First-principles data

ordered In0.2Al0.8P0.4As0.6 (R3m, #160), (11-20)-oriented surface, film thickness 6.0 Å; DFT (PBEsol); surface energy σ 0.8 J m-2